1. a free-standing (11-20) film of 10 cation layers cut from wurtzite (P63mc) AlN, bare: r2SCAN+rVV10 (remark: not checked against measurements) surface stress along the cell's 4.97 Å edge (positive if tensile) -0.79 N/m, surface stress perpendicular to the cell's 4.97 Å edge (positive if tensile) -0.78 N/m, magnitude of the shear surface stress along the cell's 4.97 Å edge 0.00 N/m